Calculated properties

Compound & Symmetry & Case & Method & Remark & Result \\
\hline
trigonal Ca2Pd & No. 157 & - & r²SCAN-L & - & density of states within about 0.4 eV of the Fermi energy 0.495 states/eV per atom \\
(10-10) hexagonal ScMnGe surface & No. 189 & film 11.3 angstroms in thickness & DFT (PBEsol) & - & density of states within about 0.2 eV of the Fermi energy 0.723 states/eV per atom; near-EF spin polarization -7.66 %; max. atomic spin moment ms 2.769 μ_B \\
GeSi8C & R3m & (11-20) surface, 5.6 Å film & DFT (PBEsol) & - & density of states within about 0.2 eV of the Fermi energy 0.283 states/eV per atom \\
MgGdIn & P-62m & neutral In vacancy (next to 3 Gd and 6 Mg), 27-atom cell & r2SCAN meta-GGA & doubtful: the average over energy may be far from the value at the Fermi level itself, and can even change the other way & density of states within about 0.4 eV of the Fermi energy 0.439 states/eV per atom; near-EF spin polarization 8.53 % \\
A15 V3Sn & - & titanium replacing tin, with 12.5% titanium & vdW-DF3-opt2 & - & density of states within about 0.4 eV of the Fermi energy 1.300 states/eV per atom \\
orthorhombic Mg4Mo3WN8 & No. 44 & - & SevenNet-0 (machine-learned potential) & - & heat of formation -0.81 eV per atom \\
orthorhombic Ti3ZnO & No. 63 & neutral zinc vacancy, 30-atom host supercell & HISS & - & density of states within about 0.4 eV of the Fermi energy 0.437 states/eV per atom \\
tetragonal Zr4In2N & No. 141 & - & DFT (PBEsol) & - & density of states within about 0.4 eV of the Fermi energy 0.623 states/eV per atom; GH 57.36 GPa; VRH-averaged elastic modulus E 149.7 GPa; elastic stiffness c11 238.0 GPa; elastic stiffness c12 97.73 GPa; elastic stiffness c13 81.91 GPa \\
monoclinic Sc6AsP2Sb3 & No. 12 & - & r²SCAN+D3(BJ) & - & density of states within about 0.4 eV of the Fermi energy 0.194 states/eV per atom \\
Hf2TaNb3C6 & P-3m1 & - & vdW-DF-C09 & - & density of states within about 0.4 eV of the Fermi energy 0.326 states/eV per atom \\
monoclinic Pb2HgO2Cl2 & No. 12 & - & DFT (PBEsol) & - & GH 13.79 GPa; VRH-averaged elastic modulus E 36.07 GPa; Hill-averaged Poisson ratio 0.308; polycrystalline longitudinal sound velocity 2.511 km s⁻¹; transverse acoustic velocity vT in polycrystalline form 1.322 km s⁻¹; elastic-constant Debye temperature TD 158.0 K \\
(11-20) hexagonal KLiS surface & No. 194 & film 10.4 angstroms in thickness & WC & - & calculated direct band gap 2.410 eV \\